Calculated properties

CsSiH5 [Imma] by r²SCAN => average Cs Bader charge 0.85 e, average Si Bader charge 2.70 e, average H Bader charge -0.71 e
C$_{10}$H$_{10}$O$_{12}$Zn$_{2}$ [P2$_{1}$/c, no. 14] by r²SCAN+rVV10 => average Zn Bader charge 1.42 e, average H Bader charge 0.54 e, average C Bader charge 0.70 e, average O Bader charge -1.26 e
SrIn$_{2}$GeSi [P3m1, no. 156] by r²SCAN => average Sr Bader charge 1.40 e, average In Bader charge 0.36 e, average Ge Bader charge -1.08 e, average Si Bader charge -1.04 e
K$_{2}$MgZn$_{3}$F$_{12}$ [R$\bar{3}$m, no. 166] by r²SCAN => average K Bader charge 0.94 e, average Mg Bader charge 1.79 e, average Zn Bader charge 1.69 e, average F Bader charge -0.73 e
ZnScMo3O8 [Cc] by r²SCAN+U => average Zn Bader charge 1.36 e, average Sc Bader charge 2.14 e, average Mo Bader charge 2.18 e, average O Bader charge -1.26 e
Al$_{2}$Se$_{3}$ [P2$_{1}$/c, no. 14] by r²SCAN+rVV10 => average Al Bader charge 2.22 e, average Se Bader charge -1.48 e
C$_{6}$H$_{10}$O$_{3}$ [C2/c, no. 15] by r²SCAN+rVV10 => average C Bader charge 0.37 e, average H Bader charge 0.15 e, average O Bader charge -1.24 e
PdF$_{4}$ [P2/c, no. 13] by r²SCAN+rVV10 => average Pd Bader charge 1.85 e, average F Bader charge -0.46 e
TaMoCo$_{4}$ [P$\bar{3}$m1, no. 164] by r²SCAN => average Ta Bader charge 0.96 e, average Mo Bader charge 0.41 e, average Co Bader charge -0.34 e
SrSn$_{3}$Br$_{8}$ [R$\bar{3}$m, no. 166] by r²SCAN+rVV10 => average Sr Bader charge 1.58 e, average Sn Bader charge 1.19 e, average Br Bader charge -0.64 e
K$_{2}$ThMo$_{3}$O$_{12}$ [C2/c, no. 15] by r²SCAN => average K Bader charge 0.89 e, average Th Bader charge 2.89 e, average Mo Bader charge 2.73 e, average O Bader charge -1.07 e
HfRhP [Pnma, no. 62] by r²SCAN => average Hf Bader charge 1.73 e, average Rh Bader charge -0.64 e, average P Bader charge -1.09 e
Nd2Ni2Cd [P4/mbm] by r²SCAN => average Nd Bader charge 1.31 e, average Ni Bader charge -0.99 e, average Cd Bader charge -0.63 e
MgZnO$_{2}$ [R$\bar{3}$m, no. 166] by r²SCAN => average Mg Bader charge 1.75 e, average Zn Bader charge 1.32 e, average O Bader charge -1.53 e
Pt2CoGa [I4/mmm] by r²SCAN => average Pt Bader charge -0.69 e, average Co Bader charge 0.54 e, average Ga Bader charge 0.84 e
Sr$_{5}$Ir$_{2}$Zn$_{5}$ [C2/m, no. 12] by r²SCAN => average Sr Bader charge 1.31 e, average Ir Bader charge -1.64 e, average Zn Bader charge -0.65 e
ScPd$_{2}$Au [Pmmn, no. 59] by r²SCAN => average Sc Bader charge 1.69 e, average Pd Bader charge -0.50 e, average Au Bader charge -0.69 e
Nb$_{8}$O$_{3}$(PO$_{4}$)(P$_{2}$O$_{7}$)$_{7}$ [P1, no. 1] by r²SCAN => average Nb Bader charge 2.85 e, average P Bader charge 3.92 e, average O Bader charge -1.46 e
BiZrSbO$_{6}$ [P$\bar{3}$1c, no. 163] by r²SCAN => average Bi Bader charge 2.10 e, average Zr Bader charge 2.68 e, average Sb Bader charge 3.05 e, average O Bader charge -1.30 e
Cs$_{3}$Ag$_{2}$Br$_{6}$ [I4/mmm, no. 139] by r²SCAN+rVV10 => average Cs Bader charge 0.85 e, average Ag Bader charge 0.57 e, average Br Bader charge -0.61 e
LiTaH4 [P4/mmm] by r²SCAN => average Li Bader charge 0.89 e, average Ta Bader charge 1.60 e, average H Bader charge -0.62 e
UCa$_{2}$Tl$_{3}$Se$_{6}$ [C2/m, monoclinic] by r²SCAN+rVV10 => average Tl Bader charge 0.56 e, average Ca Bader charge 1.49 e, average U Bader charge 1.99 e, average Se Bader charge -1.11 e
Sc$_{4}$PtC$_{2}$ [Cmcm, no. 63] by r²SCAN => average Sc Bader charge 1.63 e, average Pt Bader charge -2.08 e, average C Bader charge -2.21 e
BiS [Cm] by r²SCAN+rVV10 => average Bi Bader charge 0.92 e, average S Bader charge -0.92 e